Simulation summary

r2SCAN+rVV10 shifted to the HSE06 gap run on GaAuBrCl3 (P1) finished: refractive index in the long-wavelength limit = 1.85, ion-clamped dielectric constant = 3.41, RI at 589 nm = 1.89, long-wavelength birefringence = 0.156, birefringence Δn at 589 nm = 0.164, constringence = 32
r2SCAN+rVV10 shifted to the HSE06 gap run on BiCa2NaCl8 (P2/m) finished: refractive index in the long-wavelength limit = 1.82, ion-clamped dielectric constant = 3.32, RI at 589 nm = 1.87, long-wavelength birefringence = 0.035, birefringence Δn at 589 nm = 0.036, constringence = 25
r2SCAN shifted to the HSE06 gap run on ordered Ba0.75Sr0.25O (Pm-3m) finished: refractive index in the long-wavelength limit = 1.90, ion-clamped dielectric constant = 3.61, RI at 589 nm = 1.94, constringence = 29, direct optical absorption onset E_onset at 1 μm⁻¹ = 3.73 eV, calculated offset of the absorption onset above the band gap = 0.26 eV
r2SCAN+rVV10 shifted to the HSE06 gap run on Ga2SbAs (I-42d) finished: refractive index in the long-wavelength limit = 3.52, ion-clamped dielectric constant = 12.4, RI at 589 nm = 4.31, long-wavelength birefringence = 0.001, birefringence Δn at 589 nm = 0.018, direct optical absorption onset E_onset at 1 μm⁻¹ = 1.17 eV
r2SCAN+U+rVV10 shifted to the HSE06 gap run on V3OF11 (P21) finished: refractive index in the long-wavelength limit = 1.76, ion-clamped dielectric constant = 3.10, RI at 589 nm = 1.80, long-wavelength birefringence = 0.139, birefringence Δn at 589 nm = 0.143, constringence = 25
r2SCAN+rVV10 shifted to the HSE06 gap run on K2LiCuCl6 (P21/c) finished: refractive index in the long-wavelength limit = 2.25, ion-clamped dielectric constant = 5.08, RI at 589 nm = 3.54, long-wavelength birefringence = 0.427, birefringence Δn at 589 nm = 2.542, direct optical absorption onset E_onset at 1 μm⁻¹ = 1.57 eV
r2SCAN+rVV10 shifted to the HSE06 gap run on CsAgHfCl6 (P-31c) finished: refractive index in the long-wavelength limit = 1.69, ion-clamped dielectric constant = 2.87, RI at 589 nm = 1.72, long-wavelength birefringence = 0.018, birefringence Δn at 589 nm = 0.023, constringence = 33
r2SCAN+rVV10 shifted to the HSE06 gap run on H3O5Re (P-1) finished: refractive index in the long-wavelength limit = 1.86, ion-clamped dielectric constant = 3.46, RI at 589 nm = 1.90, long-wavelength birefringence = 0.052, birefringence Δn at 589 nm = 0.055, constringence = 30
r2SCAN+rVV10 shifted to the HSE06 gap run on Sc2YCs3Te6 (C2/m) finished: refractive index in the long-wavelength limit = 2.56, ion-clamped dielectric constant = 6.57, RI at 589 nm = 2.98, long-wavelength birefringence = 0.148, birefringence Δn at 589 nm = 0.357, direct optical absorption onset E_onset at 1 μm⁻¹ = 2.38 eV
r2SCAN+U shifted to the HSE06 gap run on URb3O4 (Cmmm) finished: refractive index in the long-wavelength limit = 1.80, ion-clamped dielectric constant = 3.26, RI at 589 nm = 1.84, long-wavelength birefringence = 0.122, birefringence Δn at 589 nm = 0.131, constringence = 32
r2SCAN shifted to the HSE06 gap+SOC run on Y2FrF7 (Cmmm) finished: refractive index in the long-wavelength limit = 1.50, ion-clamped dielectric constant = 2.25, RI at 589 nm = 1.51, long-wavelength birefringence = 0.013, birefringence Δn at 589 nm = 0.013, constringence = 88
r2SCAN+U shifted to the HSE06 gap run on NbCrCa2O6 (Fm-3m) finished: refractive index in the long-wavelength limit = 2.17, ion-clamped dielectric constant = 4.72, RI at 589 nm = 2.24, constringence = 22, direct optical absorption onset E_onset at 1 μm⁻¹ = 4.24 eV, calculated offset of the absorption onset above the band gap = 1.15 eV
r2SCAN+rVV10 shifted to the HSE06 gap run on PtMnS4 (C2/m) finished: refractive index in the long-wavelength limit = 3.74, ion-clamped dielectric constant = 14.0, RI at 589 nm = 4.19, long-wavelength birefringence = 0.663, birefringence Δn at 589 nm = 1.000, direct optical absorption onset E_onset at 1 μm⁻¹ = 1.18 eV
r2SCAN+rVV10 shifted to the HSE06 gap run on InYPbBr6 (P-31c) finished: refractive index in the long-wavelength limit = 2.05, ion-clamped dielectric constant = 4.18, RI at 589 nm = 2.14, long-wavelength birefringence = 0.046, birefringence Δn at 589 nm = 0.051, constringence = 14
r2SCAN+U shifted to the HSE06 gap run on RaMn(SO4)2 (C2/m) finished: refractive index in the long-wavelength limit = 1.62, ion-clamped dielectric constant = 2.63, RI at 589 nm = 1.63, long-wavelength birefringence = 0.027, birefringence Δn at 589 nm = 0.028, constringence = 72
r2SCAN shifted to the HSE06 gap run on Y(CO3)F (P-62m) finished: refractive index in the long-wavelength limit = 1.73, ion-clamped dielectric constant = 2.98, RI at 589 nm = 1.74, long-wavelength birefringence = 0.083, birefringence Δn at 589 nm = 0.088, constringence = 63
r2SCAN+rVV10 shifted to the HSE06 gap run on C3H10ClN3S (P-1) finished: refractive index in the long-wavelength limit = 1.73, ion-clamped dielectric constant = 2.98, RI at 589 nm = 1.76, long-wavelength birefringence = 0.287, birefringence Δn at 589 nm = 0.318, constringence = 36
r2SCAN shifted to the HSE06 gap+SOC run on Pb2BO3Br (P321) finished: refractive index in the long-wavelength limit = 2.04, ion-clamped dielectric constant = 4.15, RI at 589 nm = 2.12, long-wavelength birefringence = 0.024, birefringence Δn at 589 nm = 0.030, constringence = 17
r2SCAN+rVV10 shifted to the HSE06 gap run on Ra2AsCl (R-3m) finished: refractive index in the long-wavelength limit = 2.37, ion-clamped dielectric constant = 5.62, RI at 589 nm = 2.80, long-wavelength birefringence = 0.015, birefringence Δn at 589 nm = 0.152, direct optical absorption onset E_onset at 1 μm⁻¹ = 1.81 eV
r2SCAN+rVV10 shifted to the HSE06 gap run on BeRb2Cs2Sb2 (R-3m) finished: refractive index in the long-wavelength limit = 2.26, ion-clamped dielectric constant = 5.13, RI at 589 nm = 2.74, long-wavelength birefringence = 0.282, birefringence Δn at 589 nm = 0.669, direct optical absorption onset E_onset at 1 μm⁻¹ = 2.24 eV
r2SCAN+U shifted to the HSE06 gap run on CoK3Rb3F8 (R-3m) finished: refractive index in the long-wavelength limit = 1.42, ion-clamped dielectric constant = 2.00, RI at 589 nm = 1.42, long-wavelength birefringence = 0.000, birefringence Δn at 589 nm = 0.000, constringence = 79
r2SCAN+rVV10 shifted to the HSE06 gap run on ThAg2NaCl8 (P2/m) finished: refractive index in the long-wavelength limit = 3.26, ion-clamped dielectric constant = 10.7, RI at 589 nm = 1.82, long-wavelength birefringence = 3.011, birefringence Δn at 589 nm = 0.072, direct optical absorption onset E_onset at 1 μm⁻¹ = 0.37 eV
r2SCAN shifted to the HSE06 gap run on Li2ZnN2H2 (Pbcn) finished: refractive index in the long-wavelength limit = 1.93, ion-clamped dielectric constant = 3.73, RI at 589 nm = 1.99, long-wavelength birefringence = 0.095, birefringence Δn at 589 nm = 0.123, constringence = 20
r2SCAN shifted to the HSE06 gap run on AcCoH6 (R-3m) finished: refractive index in the long-wavelength limit = 2.25, ion-clamped dielectric constant = 5.04, RI at 589 nm = 2.33, long-wavelength birefringence = 0.016, birefringence Δn at 589 nm = 0.022, constringence = 20